Calculated properties

DFT-PBEsol gives the band of the skeletal bend at CH bonded to two C and Hf (mixed with the bend of CH bonded to two C and Hf; skeletal bend at Hf bonded to 10 C, Cl and O; the higher in wavenumber of 2 such; 4 modes per cell) at the reacting site after the step O-H* + HfCp2Cl2 → O-Hf(C5H5)2Cl* + HCl on OH-terminated α-cristobalite SiO2(101) with 4.9 single Si-OH groups per nm² (A_cell = 1.6 nm²) (remark: not checked against measurements; the product may have lower forms) an infrared intensity per cell for polarization perpendicular to the surface of 1.6 km/mol.

DFT-PBEsol predicts that the band of the Si-H stretch of SiH bonded to three Si (one mode per cell) at the reacting site after the step Ge2H6(g) → Ge2H5* + H* (at the two atoms of one dimer (bare Si and bare Si)) on otherwise H-passivated Si(001)-(2×1) surface (A_cell = 2.4 nm²) (remark: not checked against measurements; the product may have lower forms) has an infrared intensity per cell for polarization perpendicular to the surface of 11 km/mol.

r²SCAN+rVV10 predicts that the band of the Si-N stretch of NH bonded to Hf and Si (mixed with the twist of NH2 bonded to Hf and Si; one mode per cell) at the reacting site after the step N-H* + N-Hf(NH2)3* → (N)2Hf(NH2)2* + NH3 (earlier: HfCl4 binds at N-H and loses Cl as HCl, then NH3 replaces the grafted group's Cl with NH2, releasing HCl (three times)) on NH2/NH-terminated β-Si3N4(0001) (6.0 NH2 nm⁻², 6.0 NH nm⁻²) (A_cell = 1.5 nm²) (remark: not checked against measurements; the product may have lower forms) has an infrared intensity per cell for polarization perpendicular to the surface of 120 km/mol.